- Mg-Ti co-doped wurtzite AlN with 16.7% Mg and 16.7% Ti on the cation sites, film orientation (0001), biaxial strain +2%, one Al₃₂Mg₈Ti₈N₄₈ SQS, switching path: uniform, via layered hexagonal: DFT (LDA) (remark: the same calculation in r2SCAN+rVV10 missed its lab check; real films switch at far lower fields) forward intrinsic coercive field (maximum-slope estimate from the switching path) 11.0 MV/cm, intrinsic Ec from the steepest slope of the path (backward) 10.7 MV/cm
- amorphous SiO2 with 4.1 OH per nm², reaction O-H* + O-Ni(C5H5)* → (O)2Ni* + CpH (later ligand exchange; following O-H* + NiCp2 → O-Ni(C5H5)* + CpH; the grafted Ni is bonded to one O and one OH of the surface), 1.45 nm² cell: r²SCAN+rVV10 (remark: one patch of a glass that a learned potential made) d(H–C) at the TS (bond formed) 1.31 Å, TS bond length of the O–H bond that is cleaved 1.34 Å, TS bond length r(Ni–C), shortest of 5 bonds broken in the reaction 2.14 Å, length of the longest of 5 scissile Ni–C bonds in the TS geometry 2.93 Å, lower bound on the imaginary frequency of the transition state 950 cm-1